First-principles data

With LDA, we obtain for Sr2TeI2 (R-3m) a formation energy of -1.93 eV atom⁻¹.
Calculations on Ga₂O₃ (R3̄) with PBEsol (remark: doubtful: two programs disagree under PBEsol) yield a birefringence (ne − no) of -0.097.
With r2SCAN, we obtain for ScInOSe2 (P4/nmm) a formation energy of -1.85 eV atom⁻¹.
Calculations on Rh2In3 (P-3m1) (at 16 GPa) with vdW-DF-cx yield a near-Fermi-level density of states (DOS, window half-width ≈ 0.2 eV) of 0.578 states/eV per atom.
With PBEsol, we obtain for Zr₂TaVN₄ (P3m1) a theoretical energy gap of 0.00 eV.
With PBEsol, we obtain for Lu₂O₃ (Pnma) an ε(0) of 24.5. Experimentally, Lu2O3 (Ia-3) has a static permittivity of 12.9 (293 K, at 0.5 to 1.5 MHz).
Calculations on Ti₆NbAlC₄ (P6̄m2) with PBEsol yield a near-Fermi-level density of states (DOS, window half-width ≈ 0.4 eV) of 0.464 states/eV per atom, a GH of 77.42 GPa, a Hill-averaged Young's modulus of 202.2 GPa, an elastic tensor component C11 of 343.4 GPa, an elastic tensor component C12 of 134.7 GPa and an elastic tensor component C13 of 77.72 GPa.
Calculations on ordered GeS₀.₅Te₀.₅ (Cm) with SevenNet-l3i5 (machine-learned potential) (remark: doubtful: it relaxed to a cell whose proportions differ from the given one's by over 8%) yield a V/N of 25.0 Å³ per atom.
With HSE06, we obtain for ordered Ge₀.₅Si₂.₅C (Amm2) (at 1.5 GPa) a near-Fermi-level density of states (DOS, window half-width ≈ 0.2 eV) of 0.043 states/eV per atom.
Calculations on ZrPt₂S₂Te₄ (P3m1) (+1.5% biaxial strain in the (0001) plane) with r2SCAN+rVV10 yield an ε⊥ (normal to the (0001) plane) of -1.856 %.
With PET-MAD-S 1.6 (machine-learned potential), we obtain for Li₂RaSiSe₄ (I4̄2m) a GH of 16.36 GPa, a Hill-averaged Young's modulus of 43.35 GPa, an elastic tensor component C11 of 59.88 GPa, an elastic tensor component C12 of 31.21 GPa, an elastic tensor component C13 of 32.87 GPa and an elastic tensor component C33 of 57.50 GPa.
Calculations on ordered Al₁.₅Ga₀.₅Se₃ (Cm) with HSE06 (remark: doubtful) yield an electron effective mass of 0.41 m_e.
With PBEsol, we obtain for Cd3ZnTe4 (P3m1) a theoretical energy gap of 0.66 eV.
Calculations on MgYIr4 (F-43m) with r2SCAN yield a density of 14.25 g/cc, a mean nearest-neighbour distance of 2.775 Å, a cell length a of 7.435 Å and a ⟨d⟩ from the Mg site to its 16 NNs of 3.116 Å.
With r2SCAN, we obtain for Mg₂Zn₅S₅Te₂ (R3m) an electron effective mass of 0.20 m_e.
Calculations on NbPt₂Al (P4/mmm) with PBEsol yield a V/N of 15.0 Å³ per atom.
With PBEsol+DMFT, we obtain for HfMnAu₄ (P4/mmm) a theoretical energy gap of 0.00 eV.
With r2SCAN, we obtain for LaCoCu₂ (R3m) a formation energy of 0.02 eV atom⁻¹.
With RPA@r2SCAN, we obtain for Mo4Si2CN (P-3m1) (remark: doubtful: it includes the strain energy of another functional's geometry) a formation energy of -0.09 eV atom⁻¹.
Calculations on Mg₄SnSiO₈ (I4̄) with PBEsol+D3(BJ) (remark: doubtful: it includes the strain energy of another functional's geometry) yield a formation energy of -2.50 eV atom⁻¹.
Calculations on ordered WSi₀.₅Ge₁.₅ (C2) (on the lattice of Ti2SiGe3) with HSE06 yield a near-Fermi-level density of states (DOS, window half-width ≈ 0.2 eV) of 0.259 states/eV per atom.
Calculations on InGa₃Sb₄Se₄ (Cm) with r2SCAN+D3(BJ) yield a V/N of 30.3 Å³ per atom.
Calculations on KSnH (Ama2) (-3% biaxial strain in the (001) plane) with PET-OMAD-S (machine-learned potential) yield a lowest optical phonon frequency at Γ (imaginary shown as negative) of 45.81 cm⁻¹.
Calculations on Ca3AuN (Pm-3m) with r2SCAN (remark: without LO-TO splitting) yield a highest-frequency Γ mode without LO–TO splitting of 330 cm⁻¹.